1. Au4 Ba3 Sn2 Sr1 (C2): r2SCAN meta-GGA mean distance from Ba to its 15 nearest neighbours 3.724 Å, mean distance from Sr to its 15 nearest neighbours 3.697 Å